Compound  Space group  Functional  Remark  Formation energy [eV/atom]
Li2ScGaSe4  I-4  DFT (PBEsol)  -  -1.12
Be2Ge2P3Bi  C2  r2SCAN+rVV10+SOC  -  -0.13
In4GaN3As2  R3m  r2SCAN meta-GGA  -  0.07
Sc2Se3  Pnma  rVV10  -  -1.59
ZrNb2Pt  P4_2/mmc  DFT (PBEsol)  -  -0.48
Au2Sb  P6_3/mmc  r2SCAN meta-GGA  -  0.03
MgPb2ZnSe4  P-42m  r2SCAN meta-GGA  -  -0.72
NiO2F  C222_1  HSE06 hybrid DFT  -  -0.64
MgCdS2  Cm  r2SCAN meta-GGA  -  -1.24
Sc5SbBi4  Immm  HSE06 hybrid DFT  -  -0.92
Zr2AlC  R3m  RPA@r2SCAN  -  -0.73
Ca3Lu4O9  R32  DFT (PBEsol)  -  -3.29
Mn3ZnS2Te2  Pm  r2SCAN+rVV10  doubtful: it includes the strain energy of another functional's geometry  -0.81
Ti3Zr3Au2  R32  WC  doubtful: it includes the strain energy of another functional's geometry  -0.37
BaSbO3  R-3  r2SCAN+rVV10  -  -2.28
TiVAl6  P4/mmm  r2SCAN meta-GGA  -  -0.39
MgYZn2Hg  I-4m2  DFT-LDA  -  -0.36
TiSiO4  I-4  SevenNet-0 (machine-learned potential)  -  -2.96
SrTiV2O8  P-3m1  r2SCAN+D3(BJ)  -  -2.94
Ga3BN2P2  Pm  HSE06 hybrid DFT  doubtful: it includes the strain energy of another functional's geometry  -0.33
BeGaB  F-43m  RPA@r2SCAN  -  0.12
V2CSn MAX phase  -  HSE06 hybrid DFT  -  -0.43
Au4Al  I4/m  PET-OMAD-S (machine-learned potential)  -  -0.22
Sc2Mn2NiRh3  Fmmm  r2SCAN meta-GGA  -  -0.72
TaRh2Ni  P4/mmm  r2SCAN meta-GGA  -  -0.54
CaTiF5  C2/c  r2SCAN meta-GGA  -  -3.91
Al5P4Sb  I-4m2  vdW-DF3-opt2  -  -0.52
Sr2NiCuP2  P-6m2  HSE06 hybrid DFT  -  -0.90
Cu2SiS3  Imm2  r2SCAN meta-GGA  -  -0.56
NaBaAgSnSe4  I-4  r2SCAN+rVV10  -  -1.09
Na2AuPO4  I-42m  r2SCAN meta-GGA  -  -1.80
HfNb2WP4  Pmm2  r2SCAN+SOC  -  -0.96